Computed values

Within r2SCAN, Mn3Ir (space group Pm-3n) (remark: not the ground state) is found to have a spin polarization P close to the Fermi level of -35.35 % and a max. atomic spin moment ms of 3.851 μB. Measurements on Mn3Ir (phase not stated) find an ordered moment of 2.6 μB (for Mn). Na3Ca3AsSb2 (space group P-62m, no. 189) was studied in HSE06, where its maximum zone-centre vibrational frequency of the computational cell equals 228.8 1/cm. Within r2SCAN+D3(BJ), Zr3S3Se2Te (space group P3m1, no. 156) (-1.6% biaxial strain parallel to (0001)) is found to have a minimum optical phonon frequency ω_min at the Γ point (imaginary modes negative) of 22.02 1/cm. Within r2SCAN+rVV10, Cu2HgIn2Se3S2 (space group Cm) (remark: doubtful: it includes the strain energy of another functional's geometry) is found to have a heat of formation of -0.5 eV per atom. Zr2RuSi2 (space group Immm, no. 71) (+0.5% [001] uniaxial strain) was studied in r2SCAN+SOC, where its V/N equals 17 A^3/atom. Within HSE06, GdIr2Ga2 (space group I4/mmm, no. 139) is found to have an isotropic aggregate VS of 2.269 km s⁻¹ and an elastic-constant Debye temperature TD of 288.4 K. Within r2SCAN, Mg2Zn2SSe3 (space group P3m1, no. 156) (-1% [11-20] uniaxial strain) is found to have an a-axis length of 4.052 Å, a length of lattice vector c of 13.34 Å, a volumetric mass density of 3.953 g/cm^3, a mean nearest-neighbour distance of 2.455 Å, a minimum first-shell distance around S of 2.424 Å and a maximum distance from S to its first-shell neighbors of 2.456 Å. Within rev-vdW-DF2, Sc2InBN4 (space group R3m, no. 160) is found to have a hole effective mass (harmonic mean over directions) of 0.574 m_0. La3YO (space group Pm-3m, no. 221) was studied in r2SCAN, where its resistivity ρ at 300 K equals 37 μΩ cm. Within MS-B86bl, Mn2AuGe (space group P4/mmm) is found to have a density of states within about 0.2 eV of the Fermi energy of 0.570 states/eV per atom, an avg. Fermi velocity vF of 4.317 10⁵ m/s, a spin polarization P close to the Fermi level of -43.15 % and a max. atomic spin moment ms of 3.955 μB. Ge4SnSi2C (space group Pm, no. 6) was studied in LDA, where its V/N equals 20 A^3/atom. Within r2SCAN+D3(BJ)-ATM, FrRb3I4 (space group Cmmm, no. 65) is found to have a minimum optical phonon frequency ω_min at the Γ point (imaginary modes negative) of 20.43 1/cm, an orientationally averaged electronic relative permittivity εr,∞ of 2.696 and a directionally averaged long-wavelength refractive index of 1.642. K2AcSbTe4 (space group P2/m, no. 10) was studied in HSE06, where its computed band gap equals 1.6 eV. Within PET-OMAD-S (machine-learned potential), Ir6SnPb5 (space group R32, no. 155) is found to have a compression modulus of 140 GPa. Within PBEsol, BeCdO2 (space group I-42d) (-1% uniaxial strain along [100]) is found to have a V/N of 10 A^3/atom. Within PET-OMAD-S (machine-learned potential), B2Al3N3P2 (space group R3m, no. 160) is found to have a stiffness matrix element C11 of 165.9 GPa, a stiffness matrix element C12 of 119.3 GPa, a stiffness matrix element C13 of 138.5 GPa, a stiffness matrix element C33 of 365.1 GPa and a stiffness matrix element C44 of 41.71 GPa.